DFT results

Al$_{3}$Au$_{4}$ (I4/mmm), (110) facet, 7.3 Å thin film by PBEsol (remark: doubtful) -> density of states within about 0.2 eV of the Fermi level 0.339 states/eV per atom
Ru$_{2}$Sc$_{3}$Mg (P4/mmm), (110) facet, 4.5 Å thin film by r2SCAN (remark: doubtful) -> density of states within about 0.2 eV of the Fermi level 0.717 states/eV per atom
In2GaAs2Sb (P-3m1), (10-10) surface, 10.2 Å film by PBEsol (remark: doubtful) -> density of states within about 0.2 eV of the Fermi level 0.352 states/eV per atom
μ-Ni$_{6}$Ta$_{7}$, (10$\bar{1}$1) facet, 8.3 Å thin film by HSE06 -> density of states within about 0.2 eV of the Fermi level 0.629 states/eV per atom
FeLa$_{3}$C$_{3}$ (Cmcm), (100) facet, 8.6 Å thin film by r2SCAN -> density of states within about 0.2 eV of the Fermi level 0.402 states/eV per atom, spin polarisation near the Fermi level 58.47 %, largest spin moment on one atom 1.512 μB
Pd4Au3 (Immm), (110) surface, 11.4 Å film by PBEsol -> density of states within about 0.2 eV of the Fermi level 1.335 states/eV per atom
Ti2TaW2Mo4 (C2/m), (001) surface, 13.4 Å film by PBEsol -> density of states within about 0.2 eV of the Fermi level 0.887 states/eV per atom
Cu$_{3}$Ag$_{2}$Co (P$\bar{3}$m1), (10$\bar{1}$0) facet, 9.2 Å thin film by r2SCAN -> density of states within about 0.2 eV of the Fermi level 0.409 states/eV per atom, spin polarisation near the Fermi level -29.18 %, largest spin moment on one atom 2.011 μB
AlRu$_{4}$Ta$_{2}$Ti (R$\bar{3}$m), (11$\bar{2}$0) facet, 4.3 Å thin film by r2SCAN -> density of states within about 0.2 eV of the Fermi level 0.594 states/eV per atom
FeSi (Pm-3m), (110) surface, 5.8 Å film by LDA -> density of states within about 0.2 eV of the Fermi level 0.999 states/eV per atom
MnRbP (P4/nmm), (100) facet, 13.4 Å thin film by HSE06 -> density of states within about 0.2 eV of the Fermi level 0.302 states/eV per atom, spin polarisation near the Fermi level 14.37 %, largest spin moment on one atom 3.744 μB
RuTa, thin (010)-oriented layer, about 10 Å thick, with copper in place of the outermost ruthenium by HSE12s -> density of states within about 0.2 eV of the Fermi level 0.542 states/eV per atom
RhIr$_{2}$ (Immm), (001) facet, 16.2 Å thin film by LDA -> density of states within about 0.2 eV of the Fermi level 1.328 states/eV per atom
LaBaTe$_{2}$ (R$\bar{3}$m), (11$\bar{2}$0) facet, 9.3 Å thin film by PBEsol -> density of states within about 0.2 eV of the Fermi level 0.535 states/eV per atom
InAgTi, thin (11$\bar{2}$0)-oriented layer, thickness ≈ 9 Å by HSE06 -> density of states within about 0.2 eV of the Fermi level 0.674 states/eV per atom
HfTiCu (P4/mmm) by HSE06 -> density of states within about 0.2 eV of the Fermi level 0.384 states/eV per atom
Ag$_{3}$Pd (Pmmn) by r2SCAN -> density of states within about 0.2 eV of the Fermi level 0.240 states/eV per atom
Mo$_{4}$Nb (I4/m), (100) facet, 3.5 Å thin film by HSE06 -> density of states within about 0.2 eV of the Fermi level 0.744 states/eV per atom
Y5InSe4 (I4/m), (001) surface, 8.7 Å film by r2SCAN+D3(BJ)-ATM -> density of states within about 0.2 eV of the Fermi level 0.355 states/eV per atom
Ta$_{2}$HfGe$_{2}$ (P4/mbm), (100) facet, 6.9 Å thin film by PBEsol -> density of states within about 0.2 eV of the Fermi level 0.890 states/eV per atom
Al$_{3}$Cu$_{2}$NiHf$_{2}$Sc (Amm2) by r2SCAN -> density of states within about 0.2 eV of the Fermi level 0.552 states/eV per atom
PtYP (P$\bar{6}$m2) by HSE06 -> density of states within about 0.2 eV of the Fermi level 0.293 states/eV per atom, mean Fermi velocity 6.665 10⁵ m/s
Cu$_{3}$Rh$_{3}$Ir (P6$_{3}$/m), (0001) facet, 6.5 Å thin film by PBEsol -> density of states within about 0.2 eV of the Fermi level 1.222 states/eV per atom
Ga2Sn2Bi (I4/mmm), (101) surface, 3.8 Å film by PBEsol -> density of states within about 0.2 eV of the Fermi level 0.649 states/eV per atom
Al$_{4}$ZnNi (I4$_{1}$/amd), (110) facet, 6.1 Å thin film by BEEF-vdW -> density of states within about 0.2 eV of the Fermi level 0.462 states/eV per atom
Zr3CP (Cmcm), (100) surface, 6.9 Å film by BLYP -> density of states within about 0.2 eV of the Fermi level 0.819 states/eV per atom
hexagonal PdTe by LDA -> density of states within about 0.2 eV of the Fermi level 0.494 states/eV per atom, mean Fermi velocity 5.836 10⁵ m/s
Sn$_{4}$AgSb$_{5}$ (I4/mmm), (100) facet, 8.5 Å thin film by LDA -> density of states within about 0.2 eV of the Fermi level 0.295 states/eV per atom
SnLaMg$_{2}$Ge, thin (100)-oriented layer, thickness ≈ 9 Å by HISS -> density of states within about 0.2 eV of the Fermi level 0.476 states/eV per atom
In$_{3}$Mg$_{2}$ (R$\bar{3}$m), (0001) facet, 12.2 Å thin film by r2SCAN -> density of states within about 0.2 eV of the Fermi level 0.515 states/eV per atom
Mo$_{2}$W$_{3}$V$_{3}$ (Immm), (100) facet, 7.7 Å thin film by mBEEF -> density of states within about 0.2 eV of the Fermi level 0.968 states/eV per atom
VNb$_{2}$Ti (F$\bar{4}$3m) by PBEsol+SOC -> density of states within about 0.2 eV of the Fermi level 1.953 states/eV per atom